First-principles data

AgAuIn2O4 (space group P-6m2, hexagonal), at 600 K by DFT-r2SCAN -> median mean free path of heat-carrying phonons 40 nm, median phonon group velocity (heat-carrying modes) 2.6 km s⁻¹, median relaxation time of heat-carrying phonons 13 ps
AlB2-type TiB2 (space group P6/mmm, hexagonal), at 600 K by DFT-r2SCAN -> median mean free path of heat-carrying phonons 140 nm, median phonon group velocity (heat-carrying modes) 6.9 km s⁻¹, median relaxation time of heat-carrying phonons 17 ps